Ti3NiAl2O [Fd-3m] was studied in r²SCAN, where its principal component of the electric field gradient at the titanium site equals -1.79 ×10²¹ V/m², its Ti quadrupolar asymmetry parameter η$_{Q}$ equals 0.73, its Ti quadrupolar coupling constant C$_{Q}$ (absolute value) equals 10.7 MHz, its highest NQR transition frequency for Ti equals 2.16 MHz, its principal component of the electric field gradient at the nickel site equals -2.54 ×10²¹ V/m² and its Ni quadrupolar asymmetry parameter η$_{Q}$ equals 0.00.